We ran PBEsol+DMFT on tetragonal hafnium titanium nitride (HfTiN₂) [I4₁/amd, #141] and found that its highest long-lived on-site d-electron moment in the paramagnetic (PM) phase is 0.157 μ_B, its largest instantaneous d-electron local moment is 1.464 μ_B and its quasiparticle mass enhancement is 1.196. When Mn substituting for Ir (4-fold site) in La2AgIr3Ge4 [C222] (1 in 9) is calculated with DFT-PBEsol, the substitution energy is 0.80 eV. We ran PET-OMat-S (machine-learned potential) on V4Pd4AgAu3 [C2] and found that its G_H is 68.83 GPa, its modulus of elasticity (Hill average) is 180.2 GPa, its highest zone-center phonon frequency of the computed cell is 228.5 cm^-1, its mixing energy relative to VPdAu and VPdAg in the C2/c structure is -2.010 meV atom⁻¹, its Hill-averaged Poisson ratio is 0.309 and its longitudinal sound speed in the polycrystalline material is 4.536 km s⁻¹. We ran DFT-PBEsol on Ti3Au4 [I4/mmm] and found that its frequency of the lowest Γ-point optical mode (negative values denote imaginary frequencies) is 63.24 cm^-1. We ran DFT-PBEsol on a neutral lanthanum self-interstitial (Laᵢ) in tetragonal LaAgOSe [P4/nmm, #129] (32-atom simulation cell) (remark: doubtful) and found that its total magnetic moment per cell is 0.388 μ_B and its largest single-site spin moment (m_max) is 0.029 μ_B. When TaPt2 [Immm] is calculated with DFT-PBEsol, the frequency of the lowest Γ-point optical mode (negative values denote imaginary frequencies) is 109.4 cm^-1. We ran r2SCAN+SOC on niobium incorporated on the vanadium sublattice (Nb_V) (site 2 of 2) in monoclinic vanadium tungsten molybdenum silicide (V₂WMoSi₈) [P2/m, #10] (1/4 substitution) and found that its density of states within about 0.4 eV of the Fermi energy is 0.296 states/eV per atom. When the (101̄0) facet of trigonal Ca-Mg-Ag compound Ca₂MgAg₃ [P3̄m1, #164] (t_film = 4.3 Å) is calculated with vdW-DF2, the calculated E_gap is 0.00 eV. We ran TASK on GeSi6C [Amm2] and found that its density of states within about 0.4 eV of the Fermi energy is 0.062 states/eV per atom. We ran DFT-r2SCAN on Ba2Sr2PbTe5 [Amm2] and found that its atomic volume is 39.8 Å^3/atom. When monoclinic Hf₆Zr₂C₄N [C2/m, #12] is calculated with DFT-PBEsol, the atomic volume is 14.9 Å^3/atom. We ran DFT-r2SCAN on a neutral cobalt-on-germanium antisite defect (Co_Ge) in orthorhombic cobalt germanide (Co₇Ge) [Pmm2, #25] (32-atom simulation cell) and found that its average outward breathing displacement of the defect's nearest neighbours is -0.035 Å and its max. displacement of host atoms is 0.055 Å. We ran SevenNet-0 (machine-learned potential) on zirconium incorporated on the tantalum sublattice (Zr_Ta) in triclinic tantalum vanadium carbide (Ta₂V₂C₃) [P1̄, #2] (1/10 substitution) and found that its substitution energy is -0.45 eV. When a neutral Hg vacancy (site 2 of 3) in Hg3Zn3Se2Te4 [Cm] (36-atom cell, from the pure elements) is calculated with DFT-HSE06 (remark: doubtful: it includes the strain energy of another functional's geometry), the formation enthalpy is 1.71 eV. We ran DFT-r2SCAN on Pd2AuAg2In2 [C2/m] and found that its formation energy per atom is -0.26 eV atom⁻¹. We ran DFT-r2SCAN on a neutral La vacancy in LaCuO3 [P21/c] (40-atom cell, from the pure elements) and found that its formation enthalpy is 12.88 eV.